## ZrSeS on MoSSe
r2SCAN+rVV10 with HSE06 band edges results
electron barrier from the lower sheet into the upper: -1.19 eV

## W(110)–zircon-structured HfSiO4(100) interface
r2SCAN+rVV10 results
spacing: 1.94 Å